{"formula": "O diffusion along the Σ13 (510)[001] symmetric tilt grain boundary in fcc Cu", "xc": "r2SCAN meta-GGA", "remark": "this method missed its lab check", "segregation energy relative to the most stable site in bulk Cu (negative = favourable) [eV]": -1.34}
{"formula": "Zr diffusing along the Cu(111)/TiN(111) CSL interface (N termination)", "case": "4:3 lattice match, 30° rotation, strains of -2.4% and -2.4% in TiN", "xc": "r2SCAN meta-GGA", "remark": "this method missed its lab check; an idealized interface; may depend on the cell's width", "segregation energy relative to the most stable site in bulk Cu (negative = favourable) [eV]": -2.84}